When Pd$_{2}$MgCu$_{3}$ intermetallic in P4/mmm is calculated with hybrid DFT (HSE06), the electronic DOS in a window of about ±0.2 eV centered on the Fermi energy is 0.244 states/eV per atom.

We ran PET-MAD-S 1.6 (machine-learned potential) on CaSrSTe in R3m and found that its B$_{0}$ is 46 GPa.

We ran DFT-PBEsol on Mg2HgZn2S5 in R3m and found that its Debye temperature (elastic) is 272.7 K.

We ran hybrid DFT (HSE06) on NbVPt₃Zn in I4/mmm and found that its calculated electronic band gap is 0.00 eV.

When BiCa$_{2}$Cs$_{2}$Sb in P4mm is calculated with SCAN, the electron effective mass m* is 0.21 m₀.

When lithium phosphide (Li$_{7}$P) in Fm$\bar{3}$m is calculated with BLYP, the formation energy is -0.17 eV/atom.

We ran hybrid DFT (HSE06) on β-tungstic oxide in Pbcn (under 6 GPa) and found that its lowest Γ-point phonon frequency excluding acoustic modes (imaginary reported as negative) is -64.96 1/cm.

We ran MS-PBEl on YHfN2 in R-3m and found that its electronic DOS in a window of about ±0.2 eV centered on the Fermi energy is 0.215 states/eV per atom and its avg. Fermi velocity v$_{F}$ is 9.087 10⁵ m/s.

When RbMgInBr6 in P312 is calculated with r2SCAN+D3(BJ)-ATM, the static dielectric constant ε$_{0}$ is 6.0.

When VMoP2 in Pmc21 (2 + 2 superlattice) is calculated with DFT (r2SCAN), the formation energy is -0.80 eV/atom.

When strontium silver tin phosphide (Sr$_{3}$Ag$_{2}$Sn$_{2}$P$_{4}$) in P$\bar{3}$m1 (constrained to the Sr$_{3}$Ag$_{2}$Zn$_{2}$P$_{4}$ lattice) is calculated with PET-OMat-S (machine-learned potential) (remark: without LO-TO splitting), the maximum zone-center phonon frequency (no LO-TO splitting) is 292 1/cm.

When cubic calcium metastannate is calculated with r2SCAN50, the calculated E$_{g}$^dir is 8.828 eV.

We ran DFT-PBEsol on LaY4Ta2O12 in Cm and found that its shear sound speed (polycrystalline) is 3.182 km/s and its Debye temperature (elastic) is 444.3 K.

When TiBiS2 in P-6m2 (+1.8% shear strain between [11-20] and [0001]) is calculated with PET-OMat-S (machine-learned potential), the strain energy is 0.265 meV atom⁻¹ and the shear component of the stress tensor is 0.229 GPa.

When CsHF$_{2}$ (caesium bifluoride) in R$\bar{3}$m is calculated with SevenNet-l3i5 (machine-learned potential), the lowest Γ-point phonon frequency excluding acoustic modes (imaginary reported as negative) is 83.21 1/cm.

When δ-AuSn (under biaxial strain of -1.2% in the (0001) plane) is calculated with vdW-DF, the electronic DOS in a window of about ±0.2 eV centered on the Fermi energy is 0.375 states/eV per atom, the avg. Fermi velocity v$_{F}$ is 10.90 10⁵ m/s, the strain energy is 1.675 meV atom⁻¹ and the average in-plane stress (tensile positive) is -0.906 GPa.

We ran hybrid DFT (HSE06) on AsNO in Cc (constrained to the PNO lattice) and found that its average nearest-neighbor distance is 1.714 Å and its average As-site bond length (4 nearest neighbors) is 1.723 Å.

We ran EAM (force field) on Ti$_{3}$WPd$_{2}$ intermetallic in Cmmm (under 3 GPa) (remark: doubtful: it relaxed to a cell whose proportions differ from the given one's by over 8%; without LO-TO splitting) and found that its maximum zone-center phonon frequency (no LO-TO splitting) is 266 1/cm.

When yttrium copper selenide (YCuSe$_{2}$) in P2/m (constrained to the YCuS$_{2}$ lattice) is calculated with r2SCAN+D3(BJ), the calculated E$_{g}$^dir is 0.971 eV.

When BaSrPb intermetallic in F$\bar{4}$3m is calculated with DFT (LDA), the v$_{L}$ (polycrystal) is 2.718 km/s, the shear sound speed (polycrystalline) is 1.433 km/s and the Debye temperature (elastic) is 135.2 K.

We ran PBEsol+DMFT on HfNiP in P-6m2 (+2.4% biaxial strain in the (0001) plane) and found that its maximum long-time d-shell magnetic moment in the paramagnetic phase is 0.037 Bohr magnetons, its largest equal-time local magnetic moment of any d shell is 0.990 Bohr magnetons and its quasiparticle mass enhancement factor m*/m$_{b}$ is 1.081.

When magnesium lanthanum gold phosphide (MgLaAuP$_{2}$) in P3m1 is calculated with DFT (r2SCAN), the lattice parameter a is 4.238 Å, the cell parameter along the c axis is 6.976 Å, the density ρ is 6.459 g/cm^3 and the average nearest-neighbor distance is 2.640 Å.

When SrMgCu2 in R3m is calculated with DFT-PBEsol, the cell volume per atom is 22.7 Å³/atom.

When Sr4TiSnO8 in C2/m is calculated with SG4 (remark: doubtful: it includes the strain energy of another functional's geometry), the ΔH$_{mix}$ relative to Sr$_{2}$SnO$_{4}$ (Cmce) and Sr$_{2}$TiO$_{4}$ (Cmce) is 6.605 meV atom⁻¹.